Crystal  Symmetry  Case  Functional  Remark  Result
copper  Fm-3m  -  PBEsol on rescaled r2SCAN geometries  not checked against measurements  ballistic conductance per cross-sectional area of the bulk crystal for [001] transport at 300 K 1.12 ×10¹⁵ S/m²
surface reaction SiBr3N(CH3)2(ad) → N(CH3)2(ad) + SiBr3(ad) on Si-terminated MoSi2(10-11) (hexagonal phase)  -  -  optB88-vdW//rev-vdW-DF2  not checked against measurements; the surface itself rearranges  energy change of the surface reaction, each species adsorbed on its own -0.55 eV
adsorbate-free Ru(0001)  -  C atom (in C6H18HfN3; bonded to 3 H and N; C-N 1.45 Å; one of 5 alike) of the adsorbed product of the step Hf(NMe2)4 → Hf(NMe2)3* + NMe2*, 0.99 nm⁻² coverage  PBEsol ΔSCF on r2SCAN+rVV10 geometries  its lab check passed, but had no case like this; the product may have lower forms; the hole is probably overscreened in this small cell; a charge-transfer final state, so the main line may lie higher  Fermi-referenced C 1s XPS binding energy calibrated to a single measured peak 286.28 eV
amorphous In-Ga-Zn oxide (In:Ga:Zn = 5:1:6)  -  O atom (bonded to 2 In and 1 Ga; to 3 In and 1 Ga without the defect; 1.73 Å from the defect) at interstitial H (charge +1; as a hydroxyl; nearest metals Zn at 2.5 Å, In at 2.6 Å, In at 2.7 Å, In at 3.1 Å and Ga at 3.2 Å)  HSE06 on r2SCAN geometries  such values missed their lab check; a learned potential made the glass  electric quadrupole coupling constant C_Q of the O-17 nucleus 2.12 MHz
amorphous indium gallium oxide with an atomic In:Ga ratio of 3:1  -  In atom (bonded to 5 O at 2.02 to 2.35 Å), pristine, quenched model 1  LAK on r2SCAN geometries  such values missed their lab check, which had only other elements; a learned potential made the glass  ¹¹⁵In quadrupolar coupling constant C_Q -200 MHz
otherwise H-covered 4H-SiC(11-20)  -  reaction NH2* → NH2(g) (desorption of a radical) at a surface Si atom, neighbouring C site occupied by H, cell area 1.07 nm²  ωB97M-V//r2SCAN+rVV10  not checked against measurements  E_desorption 4.86 eV
amorphous HfO2 with 6.7 OH per 100 Å² of surface  -  reaction O-[C6H11]* + Hf(NMe2)4 → O-Hf(NMe2)3* + [C6H11]NMe2 (Hf(NMe2)4 = tetrakis(dimethylamido)hafnium) at a full inhibitor layer of 3-hexyne (bound by hexyne + H* → C6H11*; 2.5 per nm²), less one molecule per cell,, simulation cell cross-section 1.19 nm²  rev-vdW-DF2//r2SCAN+rVV10  not checked against measurements; one patch of a glass that a learned potential made; the separated products may be too high  reaction energy to the fully separated products, referenced to the separated reactants -1.02 eV
Si–Si scission by HF2⁻(aq) at SiF-Si in a Si(111) cluster model (corner site, H-terminated Si10 cage)  -  extra explicit waters: 3, etchant: 1 M, mechanism: associative  ωB97M-V/SMD//B3LYP-D4  this method missed its lab check  ΔG(separated reactants → reactant complex) at 25 °C 30.2 kJ/mol; ΔG of TS1 for Si-F bond formation at 25 °C with respect to the separate reactants 42.0 kJ/mol; free energy of intermediate 1 (adduct) at 25 °C with respect to the separated reactants 32.4 kJ/mol; Gibbs free energy of the second intermediate (bond cleaved, new group on the central atom) relative to the separated reactants at 25 °C 59.0 kJ/mol; TS3 Gibbs energy vs. free reactants (2 H transfers, 25 °C) 84.2 kJ/mol; ΔG of the product complex vs. separated reactants (25 °C) -90.5 kJ/mol
O2 adsorbed on Al-terminated γ-TiAl(110)  -  -  RPBE//rev-vdW-DF2  the same calculation in rev-vdW-DF2 missed its lab check on binding energies; a stray imaginary mode, so a lower structure may lie near; some starts fell apart, so it may be short-lived  ΔG_ads (harmonic approximation, 200 °C, 10 Pa) -0.37 eV; ΔG_ads (harmonic approximation, 300 °C, 10 Pa) -0.14 eV; ΔG_ads (harmonic approximation, 400 °C, 10 Pa) 0.08 eV
TaN  P-6m2  cleavage on the (11-22) plane, WC-type structure, cut between atomic planes 1.03 Å apart, with Ta and N outermost on both sides  r²SCAN  -  decohesion energy without relaxation at a separation of 0.15 Å beyond the equilibrium interplanar spacing 0.293 J m⁻²; decohesion energy without relaxation at a separation of 0.3 Å beyond the equilibrium interplanar spacing 0.976 J m⁻²; decohesion energy without relaxation at a separation of 0.45 Å beyond the equilibrium interplanar spacing 1.833 J m⁻²; decohesion energy without relaxation at a separation of 0.51 Å beyond the equilibrium interplanar spacing 2.192 J m⁻²; decohesion energy without relaxation at a separation of 0.6 Å beyond the equilibrium interplanar spacing 2.729 J m⁻²; decohesion energy without relaxation at a separation of 0.8 Å beyond the equilibrium interplanar spacing 3.849 J m⁻²
titanium disilicide  Fddd  Rh impurity, element-rich limits at μ_i = μ_i(pure element) or where a vacancy formation energy reaches zero, other compounds neglected  RPBE on r2SCAN geometries  not checked against measurements  equilibrium E_a for interstitial diffusion from the ground-state site, Ti-rich 2.44 eV; equilibrium E_a for interstitial diffusion from the ground-state site, Si-rich 3.48 eV
the gas-phase dissociative electron attachment e⁻ + AgCl(N2) → Ag(N2)⁻ + Cl  -  -  ωB97M-V//ωB97X-D3(BJ)  not checked against measurements  thermochemical threshold E_th(0 K) 2.65 eV
non-crystalline In–Ga–Zn oxide with [In]:[Ga]:[Zn] = 1:3:6  -  O atom (bonded to 1 In and 2 Ga; 3.38 Å from the defect) at an O vacancy (charge +2; the missing O was bonded to 1 Ga and 3 Zn; nearest metals Zn at 2.1 Å, Zn at 2.4 Å, Ga at 2.5 Å, Ga at 2.9 Å and Zn at 3.2 Å)  LAK on r2SCAN geometries  such values missed their lab check; a learned potential made the glass; the structure isn't a minimum in HSE06; includes a lasting rearrangement of the glass  electric quadrupole coupling constant C_Q of the O-17 nucleus 4.51 MHz
Si(111), with one H on each top Si atom  -  etch step (*Si)3Si• + NF3(g) → (*Si)3SiF + NF2(g) (the dangling bond taking F from NF3), 1.15 nm² cell  rev-vdW-DF2//r2SCAN+rVV10  not checked against measurements  ΔE_ads prior to reaction (< 0 when bound) -0.15 eV; E_rxn (non-interacting products minus non-interacting reactants) -3.03 eV; ΔE (separated reactants → adsorbed products) -3.15 eV; desorption energy E_des of the volatile product 0.12 eV
titanium trialuminide  I4/mmm  tungsten at the aluminum position (W(Al)), Al site, Wyckoff position 4d, Al3Ti-type (D0_22)  RPBE + defect scattering theory  not checked against measurements  direction-averaged residual resistivity per atomic percent in the dilute limit 45.4 μΩ cm per at.%
monoclinic arsenic triselenide  P21/c  copper at the arsenic position (Cu(As)), 4e position, CN = 3 (Se), average neighbour distance 2.43 Å  r2SCAN+rVV10 with HSE06 band edges + a polaron self-interaction correction  less sure for a partly filled d or f shell; may be too deep; this method missed its lab check  (−2/−1) CTL above the VBM 1.40 eV; (−2/−1) CTL below the CBM 0.60 eV